Simulation summary

## Sn4GeS4Se6 (space group P3m1, No. 156)
TASK results
calculated band-gap energy: 0.57 eV

## In2Ga3P4As (space group Cm, No. 8), uniaxial strain ∥ [100]: -2%
GFN1-xTB (tight binding) results
volume: 23.5 Å3/atom

## SrCaNb2O6 (space group I-42m, No. 121)
GGA-PBEsol results
formation energy from the elements: -2.94 eV per atom

## ScCuSe2 (space group R-3m)
GGA-PBEsol results
CBM effective mass: 0.64 m_e

## La2YLi3O6 (space group C2/m, No. 12)
GGA-PBEsol results
CBM effective mass: 0.53 m_e

## IrCuZnGa (space group I-4m2, No. 119), (001) in-plane biaxial strain of -1.2%
TASK results
D(E) averaged from about 0.2 eV below to about 0.2 eV above EF: 0.268 states/eV per atom
⟨vF⟩: 8.068 10⁵ m/s

## Rh3Ni7 (space group C2/m)
MACE-MPA-0 (machine-learned potential) results
polycrystalline shear modulus in the Voigt-Reuss-Hill approximation: 94.45 GPa
Young's modulus (Voigt–Reuss–Hill average): 246.9 GPa
Voigt-Reuss-Hill Poisson ratio ν_VRH: 0.307
polycrystalline P-wave velocity: 5.853 km s⁻¹
polycrystalline transverse sound velocity: 3.088 km s⁻¹
Debye temperature ΘD from the average sound velocity: 448.2 K

## V3Cu (space group Pm-3m), on the lattice of V3Au
GGA-PBEsol results
D(E) averaged from about 0.2 eV below to about 0.2 eV above EF: 1.754 states/eV per atom
⟨vF⟩: 2.137 10⁵ m/s

## MgCd5Se2Te4 (space group P3m1, No. 156)
GGA-PBEsol results
polycrystalline shear modulus in the Voigt-Reuss-Hill approximation: 13.57 GPa
Young's modulus (Voigt–Reuss–Hill average): 36.90 GPa
elastic stiffness constant C11: 62.98 GPa
elastic stiffness constant C12: 36.39 GPa
elastic stiffness constant C13: 30.65 GPa

## ScCr2Ge2 (space group I4/mmm, No. 139)
r²SCAN results
formation energy from the elements: -0.40 eV per atom

## Sn3P4 (space group P-43m, No. 215), (111) in-plane biaxial strain of +1.6%
r²SCAN results
remark: doubtful
CBM effective mass: 0.28 m_e

## MgLuCu2 (space group Cmcm, No. 63)
HSE results
volume: 19.2 Å3/atom